Simulation summary

| formula | symmetry | system | theory | remark | result | experimental value |
|---|---|---|---|---|---|---|
| TaSe5(041) surface | Cmcm | top layer Se, then Se, Se, Ta, Se, 2 Se, Se and 2 Se | r2SCAN+rVV10 | - | work function 4.44 eV | - |
| Tl4S3(100) surface | P21/c | top layer S, then 2 Tl, from the bulk band edges | r2SCAN+rVV10 | - | electron affinity 3.43 eV | - |
| ordered Ga0.5Al1.5O3 | P-1 | Si_Ga, defect formation energy minimized over growth conditions | r2SCAN with HSE06 band edges | further charges may be stable | formation energy with Fermi level in mid gap -0.16 eV | - |
| C12H12CdCl2N2O2 | P-1 | V_N, atomic chemical potentials pinned by the products of host decomposition | r2SCAN+rVV10 with HSE06 band edges | - | formation energy with Fermi level at valence band top (charge +1) -0.73 eV; formation energy with Fermi level at valence band top (charge 0) 1.08 eV; formation energy with Fermi level at valence band top (charge -1) 5.26 eV | - |
| Gd2Au5Al10Si2 | I4/mmm | (001) surface, ending in half a plane of Gd over Si and, on the other side, ending in half a plane of Gd over Au | r²SCAN | - | mean surface energy 1.39 J/m²; mean tensile surface stress averaged over directions 0.8 N/m | - |
| InP3 | R-3m | (01-12) surface, ending in In over P | r²SCAN | - | tensile surface stress averaged over directions -0.7 N/m | - |
| Sr2GeS4 | P21/m | - | r2SCAN+rVV10 | - | energy of formation -1.66 eV per atom | - |
| ZnSnP2 | P-4m2 | (110) surface, ending in half a plane of P over ZnSn, from the bulk band edges | r²SCAN | - | electron affinity 4.57 eV | ZnSnP2 (chalcopyrite, I-42d): electron affinity 4.25 eV |